{"compound": "Rb2TeI6", "space_group": "#225", "method": "PBE", "ρ_calc [g/cc]": 4.154, "average distance from each atom to its closest neighbor [Å]": 3.246, "lattice constant a [Å]": 11.92, "avg. 1NN shell distance (I site) [Å]": 2.969}
{"compound": "CdZn2SSe2", "space_group": "#156", "system": "at 0.5 GPa", "method": "HSE06@PBE", "calculated electronic band gap [eV]": 2.2}
{"compound": "NbWCo6", "space_group": "#187", "system": "spins alternating (0001) planes", "method": "PBEsol", "total magnetic moment per atom [μB/atom]": 0.0}
{"compound": "CaSc2Si2O8", "space_group": "P-3c1", "method": "PBE", "volume per atom [A^3/atom]": 15}
{"compound": "ordered LiTa0.5Nb0.5O3", "space_group": "#148", "system": "at 3 GPa", "method": "PBEsol", "electron effective mass [m0]": 0.61}
{"compound": "PbNi3Ti4O12", "space_group": "Im-3", "method": "r²SCAN", "calculated E_CBM − E_VBM over the mesh k-points only (may exceed the true E_g, taken as 0 if below 0.1 eV) [eV]": 1.34}
{"compound": "RuSi2", "space_group": "#225", "system": "on the lattice of CoSi2", "method": "LDA", "remark": "without LO-TO splitting", "highest Γ-point phonon frequency [cm⁻¹]": 409}
{"compound": "SnSe2", "space_group": "P42/mnm", "method": "PBEsol", "lowest optical phonon frequency at Γ (imaginary shown as negative) [cm⁻¹]": -72.63}
{"compound": "MgZn2S2Se", "space_group": "#156", "method": "PET-OMat-S+D3(BJ) (machine-learned potential)", "lowest optical phonon frequency at Γ (imaginary shown as negative) [cm⁻¹]": 49.78}
{"compound": "Co3NiSi8", "space_group": "#166", "system": "+2% biaxial strain in the (0001) plane", "method": "PBE", "volume per atom [A^3/atom]": 13}
{"compound": "ThOTe", "space_group": "#129", "method": "PBEsol", "Hill-averaged shear modulus G_H [GPa]": 62.40, "VRH-averaged elastic modulus E [GPa]": 155.3, "C11 [GPa]": 188.9, "C12 [GPa]": 81.06, "C13 [GPa]": 71.64, "C33 [GPa]": 115.8}
{"compound": "TlInAsBr", "space_group": "#69", "system": "-1% biaxial strain in the (100) plane", "method": "rVV10", "remark": "doubtful: it includes the strain energy of another functional's geometry", "elastic strain energy [meV/atom]": 5.647}
{"compound": "ordered ReSSe0.5Te0.5", "system": "free-standing 2D crystal", "method": "RPBE", "remark": "doubtful", "E_vac − E_F [eV]": 3.6}
{"compound": "hexagonal BaCl2", "method": "PBE", "bulk modulus K [GPa]": 33, "lab value": "BaCl2 (Pnma): bulk modulus = 47.2 GPa"}
{"compound": "rutile-type FeF2", "system": "+2.25% shear strain between [110] and [001]", "method": "PBE", "lowest optical phonon frequency at Γ (imaginary shown as negative) [cm⁻¹]": 81.64}
{"compound": "HfZnO3", "space_group": "#155", "system": "+0.75% uniaxial strain along [0001]", "method": "PBEsol", "mean strain normal to the load axis [%]": -0.200}
{"compound": "Ti2P4Te", "space_group": "#187", "method": "LDA", "near-Fermi-level density of states (DOS, window half-width ≈ 0.2 eV) [states/eV per atom]": 0.517}
{"compound": "Cs2PdI2F4", "space_group": "#12", "method": "PBE", "volume per atom [A^3/atom]": 32}
{"compound": "RbAuC2N2", "space_group": "R-3", "method": "HSE06@PBE", "calculated electronic band gap [eV]": 4.2}
{"compound": "smithsonite (ZnCO3)", "space_group": "#167", "method": "r²SCAN", "remark": "doubtful", "lattice constant c [Å]": 14.95, "average distance from the Zn site to its 6 nearest neighbors [Å]": 2.109, "lab value": "a = 4.66, c = 14.99 Å (smithsonite)"}
{"compound": "NbZr3O8", "space_group": "#139", "method": "r²SCAN", "remark": "without LO-TO splitting", "highest Γ-point phonon frequency [cm⁻¹]": 673}
{"compound": "B3AlN2Sb2", "space_group": "#156", "method": "rSCAN", "near-Fermi-level density of states (DOS, window half-width ≈ 0.2 eV) [states/eV per atom]": 0.178}
{"compound": "Al3PAs2", "space_group": "#36", "system": "+3% uniaxial strain along [010]", "method": "PBEsol", "hole effective mass (harmonic mean over directions) [m0]": 0.331, "elastic strain energy [meV/atom]": 6.756, "longitudinal stress in uniaxial tension (+) or compression (−) [GPa]": 3.308}
{"compound": "Al2Se3", "space_group": "#146", "system": "+2.25% biaxial strain in the (0001) plane", "method": "r²SCAN", "hole effective mass (harmonic mean over directions) [m0]": 1.473, "elastic strain energy [meV/atom]": 7.522, "direction-averaged in-plane stress σ_ip (positive for tension) [GPa]": 2.063}